DFT results

[BEEF-vdW] Sn₄Si₉C in No. 8, uniaxial strain ε = +1.6% along [001]: mean atomic volume = 22.4 Å3/atom
[GGA-PBEsol] Al₄AsSb₃ in No. 160: lowest ω_opt(Γ) (< 0 if imaginary) = 41.56 cm⁻¹
[GGA-PBEsol] Co₂Pt₇ in No. 69: ΔEf = -0.06 eV per atom
[SevenNet-l3i5 (machine-learned potential)] Ir3Pd5 in P4/mmm: mean atomic volume = 15.1 Å3/atom
[GGA-PBEsol] CaCo2Si2 in I4/mmm: mean atomic volume = 14.5 Å3/atom
[PET-OMat-S (machine-learned potential)] LaMn₂SiN in No. 63: incompressibility = 151 GPa
[r²SCAN] Ag₃LaGa₂O₆ in No. 12, uniaxial strain ε = +1% along [100]: mean atomic volume = 14.0 Å3/atom
[HSE] Ga4BAs3Sb2 in Cm: calculated band gap = 0.94 eV
[GGA-PBEsol] HgPbZn₂S₃Se in No. 8, fixed CdHgZn₂S₃Se cell (remark: doubtful: the gap is so narrow that the bands may be inverted): mh* (harmonic average over directions) = 0.913 m₀
[PET-OMat-S (machine-learned potential)] Sc₃Fe₂Ru₆Ni in No. 166 (remark: without LO-TO splitting): maximum zone-center phonon frequency (no LO-TO splitting) = 310 cm⁻¹
[r²SCAN] LaMnSiN in No. 129, uniaxial strain ε = -1.2% along [001] (remark: doubtful): mean atomic volume = 15.9 Å3/atom
[HSE] LiCdInSe₃ in No. 8, +2% (010) biaxial strain: lattice constant a = 14.39 Å, lattice parameter b = 4.182 Å, cell parameter along the c axis = 6.147 Å, mass per unit volume = 4.673 g/cm^3, mean nearest-neighbour distance = 2.586 Å, shortest bond length from Cd to its first coordination sphere = 2.638 Å